| Formula | Space group | Method | Atomic volume [Å^3/atom] |
|---|---|---|---|
| In4Se3S | P2/m | r²SCAN+D3(BJ) | 28.9 |
| orthorhombic MgZn3O4 | Cmcm | r²SCAN+rVV10 | 12.2 |